DFT results

* OsSbSe [P21/c, no. 14], (010) surface, 9.5 Å thick layer: HSE06 hybrid DFT (remark: doubtful: the k-mesh, or the interpolation on it, may be too coarse) vacuum work function 4.76 eV
* GeSb2Te4 [R3m], sheet, 1 layer: rev-vdW-DF2 (remark: doubtful) CBM depth below vacuum 4.39 eV
* BiSb3Te4Se2, neutral Sb-on-Se antisite (site 2 of 2) in a sheet, 20-atom cell: DFT (PBE) (remark: doubtful: the moment doesn't fit the electron count, so bands are partly filled on this k-mesh) net spin magnetic moment per cell 0.768 μB, largest local magnetic moment (spin contribution) 0.085 μB
* YAlO3 [R-3c, no. 167], (11-20) surface, 10.6 Å thick layer: DFT (PBE) E_surf 1.22 J m⁻²
* Al5In3O12 [P1]: PBE+D3(BJ) (remark: doubtful: it includes the strain energy of another functional's geometry) mixing energy relative to In2O3 and Al2O3 in the Pbcn structure 21.55 meV/atom
* LaLuO3 [P21/m], (100) surface, 11.9 Å film: DFT (PBEsol) CBM depth below vacuum 1.97 eV
* Hf3Ta5C5 [Cm, no. 8]: r2SCAN meta-GGA (remark: doubtful: it includes the strain energy of another functional's geometry) mixing energy relative to Hf8C5 and Ta8C5 in the R-3m structure -16.08 meV/atom
* PbSiC2 [P-4m2, no. 115]: DFT (PBE) calculated largest E_g near the Fermi energy 1.139 eV, calculated energy gap between occupied and unoccupied states 1.139 eV
* Mn2SiGe [P21, no. 4], (100) surface, 9.3 Å thick layer: DFT (PBE) calculated band gap E_g 0.00 eV
* Li2Sb2Se3S [P1, no. 1]: DFT (PBEsol) average nearest-neighbor distance around Se (CN = 6) 2.813 Å
* SnSb [I-4m2, no. 119]: DFT (PBE) a-axis lattice constant 6.052 Å, lattice parameter c 3.183 Å, mass per unit volume 6.850 g/cm^3, mean NN distance 3.129 Å, minimum atomic pair distance r_min 3.129 Å; vs measured: SnSb (phase not stated): density = 6.94 g/cm³
* M'-type LuTaO4, (010) surface, 10.8 Å thick layer: r2SCAN meta-GGA (remark: doubtful: it includes the strain energy of another functional's geometry) E_surf 0.79 J m⁻²
* IrCo, film with its surfaces parallel to the (001) planes, approximately 9 Å thick, {311} in cubic notation, with ruthenium replacing the outermost iridium: DFT (PBEsol) spin polarization near the Fermi level -9.42 %, largest local magnetic moment (spin contribution) 1.228 μB
* CoCu [P-6m2, no. 187], (11-20) surface, 8.6 Å thick layer: PW91 vacuum work function 4.53 eV
* ferroelectric NaNO2, (110) surface, 6.1 Å thick layer: revTPSS ionization energy 5.80 eV
* CoAuC2Se2 [Pc], (010) surface, 5.6 Å film: r2SCAN+rVV10 calculated minimum direct energy gap 0.477 eV
* VMoN2 [P-6m2, no. 187], (11-20) surface, 6.9 Å thick layer: DFT (PBE) (remark: doubtful: it includes the strain energy of another functional's geometry) E_surf 2.39 J m⁻²
* AuCu3-type LuPd3: optB88-vdW (remark: doubtful) density of states within about 0.4 eV of the Fermi energy 0.500 states/eV per atom
* SnSi2Ge3 [P3m1, no. 156], neutral O in an interstitial position, 24-atom simulation cell, with respect to the elemental phases: DFT (PBEsol) formation enthalpy -2.31 eV
* YInSc3AlN6 [Cm]: PET-OMat-S (machine-learned potential) speed of sound (shear waves, polycrystal) 4.490 km s⁻¹, Debye temperature from elastic constants 648.3 K
* HfPtS2Se2 [Pm, no. 6], two-dimensional (2D) nanosheet, 2-layer: r2SCAN meta-GGA hole eff. mass (directional harmonic avg.) 0.356 m₀
* La3Co4Sn13 [Pm-3n]: r2SCAN meta-GGA (remark: doubtful) density of states within about 0.4 eV of the Fermi energy 0.371 states/eV per atom
* CsPbBrCl2 [P4/mmm, no. 123]: DFT (PBE) effective mass of electrons 0.22 m₀
* gamma-AgI: GFN1-xTB (tight binding) calculated band gap E_g 2.67 eV; vs measured: band gap = 2.8 eV (zincblende)